First-principles data

DD-RSH-CAM gives a gallium atom occupying a silicon lattice site (Ga(Si)) in Mg2O4Si (#36) (1 in every 6 substituted) a computed widest DOS gap near the Fermi level E_F of 5.781 eV, a total spin moment per cell of 1 μB and a max. atomic spin moment m_s of 0.417 μB. When undoped Mg2O4Si (forsterite, Pnma) is measured, the band gap is 7.8 eV.

DFT (LDA) gives an iodine atom occupying a sulfur lattice site (I(S)) in PS2Zr2 (#166) (1 in every 14 substituted) (remark: doubtful: it includes the strain energy of another functional's geometry) a substitution energy E_sub of 0.30 eV.

DFT-PBEsol gives LaAgSb2 (P4/nmm) a formation energy per atom of -0.78 eV atom⁻¹.

r²SCAN+SOC predicts that a cadmium atom occupying a gallium lattice site (Cd(Ga)) in GaRu2Y5 (#69) (1 in every 4 substituted) has a D(E) averaged from about 0.4 eV below to about 0.4 eV above E_F of 0.704 states/eV per atom.

DFT-PBEsol gives a neutral vacancy on the iron sublattice (V(Fe)) in Ba3BiFe2O9 (#164) (30-atom supercell, elemental reference states) a ΔE_f of 5.18 eV.

DFT-r2SCAN gives the (110) surface of Fe5NiPd3Pt (#99) (film thickness 5.6 Å) a magnetization M of 1.84 Bohr magnetons per atom.

DFT-HSE06 predicts that the (100) surface of IrPt8 (#139) (film thickness 8.3 Å) has a computed energy gap of 0.00 eV.

DFT-r2SCAN predicts that a neutral Al vacancy (site 1 of 5) in GaAl7N8 (Amm2) (48-atom cell) has an average outward breathing displacement of the defect's nearest neighbours of 0.138 angstrom and a max. displacement of host atoms of 0.327 angstrom.

DFT-r2SCAN gives a slab cut parallel to the (100) plane of MoNb2TaW2 (approximately 10 Å thick, indexed in the ordered unit cell, with Ti on the outermost Mo sites) an electron work function of 3.82 eV.

DFT-PBEsol gives a sodium atom occupying a tungsten lattice site (Na(W)) in scheelite-type BaO4W (1 in every 8 substituted) a substitution energy E_sub of 13.43 eV.

BEEF-vdW predicts that the (11-20) surface of SeZr2 (#194) (film thickness 6.9 Å) has a D(E) averaged from about 0.2 eV below to about 0.2 eV above E_F of 0.991 states/eV per atom.

DFT-r2SCAN gives Al4Nb2Y (#139) a length of lattice vector a of 6.891 angstrom and a unit-cell parameter c of 5.463 angstrom.

DFT-r2SCAN predicts that neutral boron on the phosphorus site (B(P)) (site 4 of 4) in B3P2Sb (#156) (48 atoms per supercell) (remark: doubtful: the moment doesn't fit the electron count, so bands are partly filled on this k-mesh) has a computed widest DOS gap near the Fermi level E_F of 0.363 eV and a computed energy separation between the highest filled and lowest empty states of 0.000 eV.

SOGGA gives a neutral vacancy on the cobalt sublattice (V(Co)) (next to 9 Co and 3 Ni) in Co4Ni3 (#176) (28 atoms per supercell) a D(E) averaged from about 0.4 eV below to about 0.4 eV above E_F of 1.117 states/eV per atom, a spin polarisation near the Fermi level of -67.67 %, a total spin moment per cell of 33.03 μB and a max. atomic spin moment m_s of 1.728 μB.

DFT-HSE06 gives the (10-10) surface of CuFe3Sc2 (#194) (film thickness 4.2 Å) a computed energy gap of 0.00 eV.

WC gives AsBiSr3 (#59) an electron effective mass of 0.10 m_0.

r²SCAN+rVV10 gives a 2D sheet of AuCoF6 a max. atomic spin moment m_s of 2.996 μB.

SCAN+rVV10 predicts that a 2D sheet of Ga6SSe3Te2 (#8) (1-layer-thick film) (remark: doubtful) has an E_vac − E_VBM of 5.74 eV.

r²SCAN+rVV10 predicts that a neutral Co vacancy (next to 10 Co and 2 Ti) in TiCo8 (I4/mmm) (27-atom cell) (remark: doubtful) has a D(E) averaged from about 0.4 eV below to about 0.4 eV above E_F of 0.731 states/eV per atom, a spin polarisation near the Fermi level of -62.95 %, a total spin moment per cell of 35.63 μB and a max. atomic spin moment m_s of 1.834 μB.

rMS-RPBEl gives the (100) surface of FH3K4 (#139) (film thickness 13.7 Å) an electron affinity χ of 0.60 eV.

DFT-PBEsol gives the (11-20) surface of C2HfTaV (#160) (film thickness 9.3 Å) a D(E) averaged from about 0.2 eV below to about 0.2 eV above E_F of 0.526 states/eV per atom.

HISS gives the (100) surface of As2GaIn5Sb4 (#5) (film thickness 6.7 Å) a computed minimum direct energy gap of 0.998 eV.

DFT-HSE06 gives a palladium atom occupying a copper lattice site (Pd(Cu)) in Ba3Cu2O5S2Sc2 (#139) (1 in every 4 substituted) (remark: doubtful) a total spin moment per cell of 0.000 μB and a max. atomic spin moment m_s of 0.000 μB.

DFT-PBEsol gives a bismuth atom occupying an antimony lattice site (Bi(Sb)) (site 2 of 3) in Al4As3B2Sb3 (#8) (1 in every 9 substituted) (remark: doubtful: it relaxed to a cell whose proportions differ from the given one's by over 8%) a substitution energy E_sub of 0.71 eV.

N12 gives the (100) surface of AlCo3Ti2 (#65) (film thickness 8.2 Å) a D(E) averaged from about 0.2 eV below to about 0.2 eV above E_F of 0.799 states/eV per atom and a max. atomic spin moment m_s of 0.001 μB.

PET-MAD-S 1.6 (machine-learned potential) gives a tellurium atom occupying an arsenic lattice site (Te(As)) in AsPSb2Sc4 (#10) (1 in every 4 substituted) a substitution energy E_sub of 0.32 eV.

DFT-PBEsol predicts that the (11-20) surface of As2NaPb2Rb (#156) (film thickness 4.3 Å) has an electron affinity χ of 2.17 eV.

HSE12s predicts that neutral tin on the selenium site (Sn(Se)) (next to 3 In and 1 Mg) in In4MgSe8Sn (#160) (28 atoms per supercell) has a D(E) averaged from about 0.4 eV below to about 0.4 eV above E_F of 0.231 states/eV per atom.

DFT (LDA) gives LuMg3N3O3Sc2 (#12) an atomic volume of 10.6 Å³/atom.

DFT-r2SCAN gives a neutral native phosphorus interstitial (P(i)) in CsO8P2Ta (#12) (48 atoms per supercell) a total spin moment per cell of 1 μB and a max. atomic spin moment m_s of 0.212 μB.

vdW-DF3-opt1 gives the (100) surface of BaO8SrW2 (#119) (film thickness 11.8 Å) an E_vac − E_VBM of 7.39 eV.

PET-OMat-S (machine-learned potential) predicts that a tantalum atom occupying an yttrium lattice site (Ta(Y)) (next to 3 As, 2 Bi and 1 Se) in As2BiSeY4 (#10) (1 in every 16 substituted) has a substitution energy E_sub of 3.52 eV.